Rh$_4$CoAl$_5$ [P4/mmm, tetragonal]; r²SCAN; N(E) within ~0.2 eV of E$_F$ 0.262 states/eV per atom
CaCu2O3 [Cmmm]; HSE (remark: doubtful: it includes the strain energy of another functional's geometry); formation energy per atom -1.3 eV per atom
Ge$_2$Si$_3$C$_2$ [R3m, rhombohedral], at 4.5 GPa; GGA-PBEsol; N(E) within ~0.4 eV of E$_F$ 0.184 states/eV per atom
CaMg$_2$S$_3$ [C2/c, monoclinic]; r²SCAN; hole effective mass m$_h$* harmonically averaged over directions 0.561 m_0; configurational energy (Immm ordering taken as zero) -1.433 meV per atom